| crystal | symmetry | case | method | remark | result |
|---|---|---|---|---|---|
| rhombohedral GdNaSSe | R3m, No. 160 | (0001) biaxial strain, ε = +1.5% | MACE-MPA-0 (machine-learned potential) | - | E$_{strain}$ 3.241 meV/atom; half-trace of the in-plane stress tensor (compression negative) 1.358 GPa |
| rhombohedral Li$_2$NbBiO$_6$ (lithium niobium bismuth oxide) | R3, No. 146 | (0001) biaxial strain, ε = +4.5% | PBEsol | - | E$_{strain}$ 32.47 meV/atom; half-trace of the in-plane stress tensor (compression negative) 9.653 GPa |
| ordered In$_{0.5}$Ga$_{0.5}$Se | - | freestanding sheet, uniaxial strain of -0.8% in the sheet plane, transverse to the shortest primitive vector | PET-OMat-S (machine-learned potential) | - | E$_{strain}$ 0.330 meV/atom; uniaxial stress (tension positive) -0.398 N/m |
| otavite (CdCO$_3$) | - | (10$\bar{1}$0) biaxial strain, ε = -3.6% | PBEsol+D3(BJ)-ATM | - | E$_{strain}$ 12.34 meV/atom; half-trace of the in-plane stress tensor (compression negative) -4.915 GPa |
| tetragonal Cu$_2$SiO$_4$ | I4$_1$/amd, No. 141 | uniaxially strained by +1.5% along [001], zero transverse strain | MACE-MPA-0 (machine-learned potential) | doubtful: it relaxed to a cell whose proportions differ from the given one's by over 8% | E$_{strain}$ 0.410 meV/atom; uniaxial stress (+ tensile, − compressive) 0.730 GPa |
| monoclinic Hg$_2$ZnTe$_3$ (mercury zinc telluride) | C2, No. 5 | (100) biaxial strain, ε = -1% | r2SCAN | - | E$_{strain}$ 0.564 meV/atom; half-trace of the in-plane stress tensor (compression negative) -0.290 GPa |
| trigonal ordered MoSSe$_{0.25}$Te$_{0.75}$ | P3m1, No. 156 | (0001) biaxial strain, ε = +0.5% | rev-vdW-DF2 | - | E$_{strain}$ 0.629 meV/atom; half-trace of the in-plane stress tensor (compression negative) 1.075 GPa |
| TiWO5 | Amm2 | +2.4% biaxial strain in the (010) plane, other dimensions held | r2SCAN | - | E$_{strain}$ 23.99 meV/atom; half-trace of the in-plane stress tensor (compression negative) 11.64 GPa |
| orthorhombic Au-Ag-Bi compound AuAg$_2$Bi$_2$ | Cmce, No. 64 | (100) biaxial strain, ε = -2.4% | r2SCAN | - | E$_{strain}$ 12.13 meV/atom; half-trace of the in-plane stress tensor (compression negative) -3.843 GPa |
| tetragonal Fe-Pt-Pd compound Fe$_2$Pt$_3$Pd$_3$ | P4mm, No. 99 | (001) biaxial strain, ε = +1.6% | PET-OMat-S (machine-learned potential) | - | E$_{strain}$ 4.622 meV/atom; half-trace of the in-plane stress tensor (compression negative) 3.043 GPa |
| 3R-MoS$_2$ | R3m, No. 160 | uniaxial strain ε = +3.6% along [11$\bar{2}$0] | PBE+D3(BJ) | - | E$_{strain}$ 13.14 meV/atom; uniaxial stress (+ tensile, − compressive) 6.691 GPa |
| Ga5AlN6 | Cm | +1.6% biaxial strain in the (010) plane | GFN1-xTB (tight binding) | - | E$_{strain}$ 3.971 meV/atom; half-trace of the in-plane stress tensor (compression negative) 3.018 GPa |